First-principles data

single Ag adatom on α-cristobalite SiO2(101) with 4.9 single silanols per nm², unreacted with the surface | PBEsol (remark: the same calculation in r2SCAN+rVV10 missed its lab check) | binding energy against the free atom (positive if bound) 0.23 eV
CoSi2(311) surface in #225, outer planes as cut: Si/Co/Si/Si at depths of 0.0/0.4/0.8/1.6 Å | r²SCAN+rVV10//rev-vdW-DF2 (remark: not checked against measurements) | surface energy 2.5 J/m2